First-principles data

[HSE06] an As dangling bond (backed by three Ga) near the interface of HfO2 on GaAs(110), 1.1 Å into the GaAs from interface 2, the lower (110) face of GaAs against HfO2 (remark: one site in one model; one charge is only metastable; this method failed its lab check on Si and SiC): +1/0 trap level above the GaAs valence band edge = -0.59 eV, E_CBM(GaAs) − ε(+1/0) = 1.84 eV, +1/0 CTL referenced to the VBM of amorphous HfO2 = 2.52 eV, conduction band minimum of amorphous HfO2 minus the (+1/0) charge transition level = 3.04 eV
[HSE06] Ga on As's site near the interface of pseudomorphic Al0.25Ga0.75As on GaAs(001), Al0.25Ga0.75As side of interface 1, d = 4.9 Å, NN = 1 Al + 3 Ga (remark: one site in one model; this method missed its lab check): +1/0 trap level above the GaAs valence band edge = 0.00 eV, E_CBM(GaAs) − ε(+1/0) = 1.24 eV, +1/0 trap level above the Al0.25Ga0.75As valence band edge = 0.14 eV, E_CBM(Al0.25Ga0.75As) − ε(+1/0) = 1.43 eV, 0/-1 trap level above the GaAs valence band edge = 0.38 eV, E_CBM(GaAs) − ε(0/-1) = 0.86 eV
[HSE06] Ga dangling bond (backed by two As and one O) with Mg in place of the Ga near the interface of Al2O3 on Ga-terminated GaAs(001), 0.7 Å into GaAs from interface 1 (cation-terminated top (001) face of GaAs, in contact with Al2O3) (remark: one site in one model; one charge is only metastable; the defect moves or rebonds away from this site; this method missed its lab check): +1/0 trap level above the GaAs valence band edge = -0.21 eV